DFT results

crystal	symmetry	system	functional	remark	result
(111)-oriented Si with 100% of its top-layer atoms carrying one CH3 apiece	-	etch step (*Si)3Si(CH3) + HF(g) → (*Si)3SiF + CH4(g) (HF replacing CH3), 1.15 nm² cell	r²SCAN+rVV10	its k-points omit Γ, so the gap may be too wide	E_LUMO − E_vac of the slab (after the step, any gaseous product desorbed) -2.92 eV
a-Ga2O3	-	O atom (bonded to 3 Ga; 3.80 Å from the defect) at an O vacancy (charge 0; the missing O was bonded to 3 Ga; nearest metals Ga at 1.2 Å, Ga at 1.9 Å, Ga at 2.5 Å, Ga at 3.3 Å and Ga at 3.4 Å)	HSE06 on r²SCAN geometries	such values missed their lab check; a learned potential made the glass; includes a lasting rearrangement of the glass	oxygen-17 quadrupolar coupling C_Q 3.67 MHz
a-SiN:H ([H] = 20 at.%, cell composition Si44N62H26)	-	reaction Si-H + H2 → Si-H + H2 of one molecule with one Si-H bond, lowest found in a search over such bonds	r²SCAN+rVV10	this method missed its lab check on reaction energies; the glass is a bond-switching model; an exchange, so it measures only a rearrangement of the glass	energy change on reaction (starting from the free gas and the empty glass, by-product lost to the gas phase, negative if energetically favoured) 0.00 eV
amorphous In-Ga-Zn-O (In:Ga:Zn = 4:2:3)	-	Ga atom (bonded to 4 O; 3.46 Å from the defect) at an O vacancy (charge 0; the missing O was bonded to 1 In, 1 Ga and 1 Zn; nearest metals In at 1.4 Å, Zn at 1.9 Å, Zn at 2.7 Å, Ga at 3.1 Å and In at 3.4 Å)	r²SCAN	such values missed their lab check; a learned potential made the glass	⁷¹Ga NMR quadrupolar coupling parameter C_Q 15.5 MHz; asymmetry parameter of the nuclear quadrupole interaction 0.19
*SiF3CH3 → *SiF2CH3 + *F on TaSi2(10-12) (Si-terminated)	-	-	harmonic transition-state theory on RPBE//rev-vdW-DF2	-	log₁₀ of the forward rate constant k_f (s⁻¹) at 200 °C 0.0; log₁₀ of the forward rate constant k_f (s⁻¹) at 300 °C 2.1; log₁₀ of the forward rate constant k_f (s⁻¹) at 400 °C 3.5; log10 of the backward rate constant in site⁻¹ s⁻¹ at 300 °C and unit coverages 4.3; log10 of the reaction probability per incident gas molecule at 300 °C -14.4
amorphous In-Ga-Zn oxide (In:Ga:Zn = 1:2:1)	-	Zn atom (bonded to 3 O; to 4 O without the defect; 2.89 Å from the defect) at interstitial H (charge -1; as a hydroxyl; nearest metals Ga at 2.4 Å, Zn at 2.5 Å, Zn at 2.5 Å, In at 2.6 Å and Ga at 2.8 Å)	r²SCAN	not checked against measurements; a learned potential made the glass; metals trap two of the electrons, and in HSE06 such forms are almost never as stable as charge +1; without the cell's charged background, about 0.2 eV higher per unit of positive charge; with the core hole its sign may differ	initial-state Zn 1s core-level binding energy shift relative to the Zn average in the defect-free film 0.16 eV; change in the atom's initial-state Zn 1s binding energy on introducing the defect 0.24 eV
W (tungsten)	No. 223	H_i, most stable site, H taken from H2 gas	RPBE on rescaled r²SCAN geometries	-	solution energy E_sol excluding zero-point energy 0.65 eV; E_sol incl. r2SCAN ZPE 0.75 eV
uncovered (-111) face of HfO2 in the monoclinic phase	-	one impact of a neutral 25 eV Cl atom, incident along the normal, aimed at a point 0.1 Å from the highest Hf atom, on a line that passes 1.69 Å from O at the top and 0.10 Å from Hf 0.9 Å below the top, slab at 0 K, depths below the host's highest atom, negative above it	r²SCAN molecular dynamics	one trajectory, not a mean	potential energy change at 0.8 fs -0.10 eV; potential energy change at 6.2 fs -0.23 eV; potential energy change at 11.5 fs -0.58 eV; potential energy change at 16.8 fs -0.88 eV; potential energy change at 22.3 fs 3.62 eV; potential energy change at 28.5 fs 20.63 eV
gas-phase dissociative electron attachment e⁻ + AlF3(PMe3) → AlF2(PMe3)⁻ (as loosely held pieces) + F	-	-	PBE0-D3(BJ)//ωB97X-D3(BJ)	not checked against measurements	0 K thermochemical threshold energy 5.80 eV
gaseous As(NH2)	-	name: amidoarsenic	CCSD(T)//ωB97X-D3(BJ)	not checked against measurements	anion VDE 0.73 eV
electron-impact ion-pair formation from gas-phase AuCl(NH3) giving Au(NH3)⁺ and Cl⁻	-	-	ωB97M-V//ωB97X-D3(BJ)	not checked against measurements	0 K thermochemical threshold energy 7.43 eV
scission of CHC* into C2* and H* on the (011) face of IrSi terminated by Si (axes b < a < c)	-	-	rev-vdW-DF2	-	d(C–H) at the transition state for the bond being cleaved 1.60 angstrom; modulus of the imaginary harmonic frequency of the transition structure on a rigid slab 920 cm-1; q_ads(TS), net Bader charge -0.99 e; ZPE(TS) − ZPE(reactant state) -0.17 eV
Al(C2H5)Cl2 adsorbed on Al/Ir-terminated IrAl(110)	-	-	rev-vdW-DF2	-	zero-point energy change on adsorption (ΔZPE) 0.01 eV; net Bader charge of the adsorbate -0.01 e; ΔΦ (after minus before adsorption) at one adsorbate per 1.02 nm² -0.02 eV; highest-frequency harmonic mode of the adsorbate 2980 cm-1
amorphous In-Ga-Sn oxide (In:Ga:Sn = 4:1:1)	-	-	r²SCAN	a learned potential made the glass; not checked against measurements	mean Bader charge on In 1.95 e; mean Bader charge on Ga 1.95 e; mean Bader charge on Sn 2.54 e; mean Bader charge on O -1.29 e
strained Si0.5Ge0.5(001)-(2×1):H, lattice-matched in plane to Si (−2.0%), with the reaction site excluded from the H coverage	-	reaction Cl* + H* → HCl(g) (recombinative desorption) at neighbouring atoms of two dimers in one row (Si-Cl and Ge-H), 2.36 nm² cell	r²SCAN+rVV10	a state with two lone dangling bonds may have a lower, spin-polarized form; one random arrangement of the alloy	ZPE contribution to the reaction energy, taken to the separated products -0.07 eV
gas-phase dissociation AlMe2(PH3) → AlMe(PH3) + CH3	-	-	ωB97M-V//ωB97X-D3(BJ)	not checked against measurements	BDE at 0 K 2.00 eV